| compound | space group | case | theory | remark | result |
|---|---|---|---|---|---|
| Y₃O₄F | Cmc2₁ | - | HSE06 | - | calculated smallest valence-to-conduction band separation at the same k-point 5.41 eV; calculated Eg^SOC 5.41 eV |
| Zn2OH(OH) | Cmc21 | - | r2SCAN | - | net spin moment 0.00 μB/atom |
| zinc-blende boron antimonide | - | (1 0 0)-oriented surface | r2SCAN | may be polar | specific surface energy 1.18 J m⁻² |
| Mn₆TiO₈ | Fm3̄m | - | HSE06 | - | calculated smallest valence-to-conduction band separation at the same k-point 3.53 eV; density ρ 4.91 g/cm^3; ΔE vs. competing phases 47 meV atom⁻¹ |
| SmTiO₂N | P2₁ | - | r2SCAN | - | density ρ 6.88 g/cm^3 |
| diniobium pentoxide | Pmmn | (2 1 1)-oriented surface | r2SCAN | - | specific surface energy 0.82 J m⁻² |
| Li₂NdCuOTeS | Pmmn | - | r2SCAN+rVV10 | - | V/N 17.7 Å3/atom |
| Cs2CaCdCl6 | Fm-3m | - | r2SCAN+rVV10 | - | hole self-trapping energy 0.80 eV; STH level depth 2.52 eV |
| MoTc₂Si | Fm3̄m | Hᵢ | r2SCAN | - | single-atom hydrogen binding energy in the host -0.98 eV; V(host + one H atom) − V(host) 3.1 Å^3 |
| InAlS3 | Cc | Be on Al's site | the study of a defect (r2SCAN, against HSE06's band edges, with one trapped carrier's self-interaction removed) | - | defect formation enthalpy at mid-gap EF under the growth conditions most favourable to the defect 0.53 eV |
| Ni₁₆Pt₁₆Ge₆Si₂₄BAs | P1 | (0 0 1)-oriented surface, spin polarisation off | r2SCAN | - | specific surface energy 0.93 J m⁻² |
| Al₅Si₁₈C₂₀PN₄ | Pm | (1 0 0)-oriented surface | r2SCAN | may be polar | specific surface energy 3.35 J m⁻² |